Pt in Fm-3m, free-standing (110) slab, 0.42 nm thick,, 3 atomic layers, 300 K, current along [1-10] by r²SCAN on rescaled PBEsol geometries (remark: not checked against measurements) → ballistic conductance per unit width at E − EF = -0.2 eV 9.69 G₀/nm, ballistic conductance per unit width at E − EF = -0.1 eV 9.56 G₀/nm, ballistic conductance per unit width at E − EF = +0.1 eV 8.31 G₀/nm, ballistic conductance per unit width at E − EF = +0.2 eV 7.96 G₀/nm
NiSi in Pnma, Al on Si's site by PBEsol on r²SCAN geometries (remark: not checked against measurements) → dissolution energy of Al with elemental bulk Al and Si as reference states 0.04 eV